With r2SCAN, we obtain for an O atom (bonded to 3 In and 1 Zn; 2.82 Å from the defect) at an O vacancy holding one H (charge -1; as H on metal; the missing O was bonded to 1 In and 2 Zn; nearest metals Zn at 1.9 Å, In at 2.2 Å, Zn at 2.4 Å, Ga at 3.0 Å and Zn at 3.5 Å) in glassy InGaZnO$_{4}$ (remark: such values missed their lab check; a learned potential made the glass; metals trap two of the electrons, and in HSE06 such forms are almost never as stable as charge +1) a quadrupole coupling C_Q of ¹⁷O of 3.13 MHz and a field-gradient asymmetry η of 0.53.